Computed values

Crystal & Symmetry & Case & Theory & Remark & Result \\
\hline
bare, unpassivated (10-10) GaN & - & Cl atom (bonded to Ga of the surface) of the adsorbed product of the step MoO2Cl2 → MoO2Cl* + Cl*, surface coverage 1.01 nm⁻² & r2SCAN+rVV10 & the product may have lower forms & Cl–Ga bond length to the surface 2.15 Å; vertical distance above the highest heavy atom of the adsorbate-free surface 2.1 Å \\
aqueous-phase F⁻-induced Si–O cleavage of the borosilicate glass model SiF3–OB(OH)2 & - & 3 additional explicit water molecules, 1 M etchant, associative mechanism & LC-ωPBE-D3(BJ)/SMD//B3LYP-D4 & this method missed its lab check; the change with temperature is unreliable & base-10 logarithm of the per-bond Eyring rate in s⁻¹ at 80 °C and an etchant concentration of 1 mol L⁻¹ 7.4 \\
Pt & Fm-3m & F–vacancy complex, F in 12-fold Pt coordination & r²SCAN & not checked against measurements; run without spin, though r2SCAN would give the crystal moments & binding energy of interstitial fluorine to the vacancy excluding ZPE (positive for attraction) 2.61 eV; interstitial F–vacancy binding energy including zero-point energy (positive = attractive) 2.65 eV \\
a-Ta2O5 (4.7 OH/nm²) after the reaction O-H* + Ru(tmm)(CO)3 → O-Ru(CO)3(tmm·H)* & - & H2 adsorbed, simulation cell cross-section 1.27 nm² & r2SCAN+rVV10 & not checked against measurements; one patch of a glass that a learned potential made; the slab has a lower form & energy of molecular adsorption, with negative values meaning bound -0.30 eV \\
VCl3 & R-3 & - & rev-vdW-DF2 & has imaginary modes; open d shells are described poorly without a U & maximum phonon frequency without LO-TO splitting 331 1/cm; zero-point vibrational energy 0.035 eV/atom; vibrational contribution to the molar entropy at 298 K, per mole of formula units 127.5 J/(mol K) \\
gas-phase dissociative attachment (e + HNiPr2 → CH3 + CH3CHNHCH(CH3)2⁻) & - & parent molecule: diisopropylamine & PBE0-D3(BJ)//ωB97X-D3(BJ) & not checked against measurements & reaction threshold energy from thermochemistry at 0 K 3.78 eV \\
Cu & Fm-3m & (7 -1 1) face, unreconstructed (100) vicinal & PBEsol & not checked against measurements & workfunction 4.57 eV \\
antiparallel bilayer of ZrSe2 on GaSe sliding from AbbA BaC to AbbA CbA stacking & - & bottom-up stacking notation, uppercase anions, strained into a commensurate 1×1 cell & rev-vdW-DF2 & not checked against measurements; sensitive to the choice of valence shells & interlayer binding energy (in AbbA CbA stacking) 18.49 meV/Å²; sliding barrier (out of AbbA CbA stacking) 28.79 meV per unit cell; sliding barrier per area (out of AbbA CbA stacking) 2.332 meV/Å²; sliding barrier (out of AbbA BaC stacking) 5.68 meV per unit cell; peak interlayer shear stress (out of AbbA CbA stacking) 455 MPa \\
gas-phase dissociative ionization e⁻ + TeMe(vinyl) → Te(vinyl)⁺ + CH3 + 2 e⁻ & - & - & CCSD(T)//ωB97X-D3(BJ) & not checked against measurements & reaction threshold energy from thermochemistry at 0 K 10.48 eV \\
In-Ga-Zn oxide (amorphous, 2:1:1 metal atomic ratio) & - & In atom (bonded to 6 O; 3.98 Å from the defect) at interstitial H (charge -1; as H on metal; nearest metals In at 1.9 Å, In at 1.9 Å, In at 2.9 Å, Zn at 3.3 Å and Ga at 3.4 Å) & r²SCAN & such values missed their lab check, which had only other elements; a learned potential made the glass; usually not the lowest form at this charge & ¹¹⁵In nuclear quadrupole coupling constant (C_Q) 170 MHz; asymmetry parameter η of the electric field gradient tensor 0.47 \\
gas-phase dissociation SiEt(OMe)⁺ → SiEt + OCH3⁺ (rearranged) & - & - & ωB97M-V//ωB97X-D3(BJ) & not checked against measurements & E_diss at 0 K 4.13 eV \\
isolated bismuth atom on a free-standing hexagonal BN monolayer with a divacancy & - & - & r2SCAN+rVV10 & not checked against measurements; leaving the opening costs more & barrier to cross the sheet from its landing position 2.66 eV \\